Computed values

Compound & Space group & Case & Method & Remark & ΔH relative to P42/mmc [meV per atom] \\
\hline
titanium(I) fluoride & P6$_{3}$/mmc, no. 194 & 10 GPa & LDA & doubtful & 71.43 \\